Calculated properties

r²SCAN molecular dynamics run on OH-terminated a-Al2O3, reconstructed, then dosed with HF at 5.4 nm⁻², recoil ejection of AlF2 from the surface, AlF2 kicked collectively along the outward normal, 2 Al–O + 1 Al–F bonds to the surface, Al depth 1.29 Å below the top atom, cell area 1.11 nm², 0 K (remark: not checked against measurements; a learned potential made the glass) finished: est. post-escape outward K.E. of AlF3(OH2) (recoil energy 10.76 eV) = 0.41 eV, est. post-escape outward K.E. of AlF3 (recoil energy 13.73 eV) = 5.57 eV